First-principles data

Sc6AsTe3Se2 (space group C2/m) / r2SCAN / modulus of rigidity (G) 43.7 GPa / Young's modulus E 110 GPa / Poisson's ratio σ 0.26 / crystal density 5.35 g/cm3 / bulk modulus 75.5 GPa / A$_{U}$ 0.89
Al$_{4}$Na$_{3}$KGe$_{4}$O$_{16}$ (space group P2$_{1}$) / r2SCAN / avg. Bader vol. (K) 20.5 Å³ / avg. Bader vol. (Na) 9.0 Å³ / avg. Bader vol. (Al) 3.5 Å³ / avg. Bader vol. (Ge) 7.8 Å³ / avg. Bader vol. (O) 18.0 Å³